Calculated properties

formula	space group	theory	bulk modulus [GPa]
HMgPRa	P3m1, trigonal	r²SCAN	43
Sc2TeSe	P4/mmm	PET-OMAD-S (machine-learned potential)	80
CoMgRhZr	P-42m, tetragonal	MACE-MPA-0 (machine-learned potential)	125
Mo<sub>7</sub>Ni	P2/m, monoclinic	EAM (force field)	225
AuPd<sub>6</sub>Pt	P4/mmm, tetragonal	r²SCAN	191
O<sub>9</sub>Sb<sub>2</sub>Sr<sub>3</sub>Zn	P-3m1, trigonal	PET-OMat-S (machine-learned potential)	131
HfFeRhTl	F-43m	r²SCAN	184
CaGeLaSn	Amm2, orthorhombic	r²SCAN	55